First-principles data

Calculations on monoclinic TbCuS2 in P2_1/c with r2SCAN+rVV10 yield a bulk modulus K of 92 GPa.
Calculations on triclinic Nb2MoO6(SO4)2 in P-1 with r2SCAN+rVV10 yield a bulk modulus K of 41 GPa.
With r2SCAN+rVV10, we obtain for monoclinic ReBr3 in P2_1/m a bulk modulus K of 14 GPa.
With r2SCAN, we obtain for CaAl3C2N in P63/mmc a bulk modulus K of 150 GPa.